crystal	space group	theory	result
orthorhombic RhRu₆V₅	Immm, No. 71	r2SCAN meta-GGA	ε″ (interband, 3 eV) 36; ε″ (interband, 5 eV) 10
monoclinic Cd₂Li₂O₃	C2/m, No. 12	r2SCAN meta-GGA	effective mass of electrons 0.32 m₀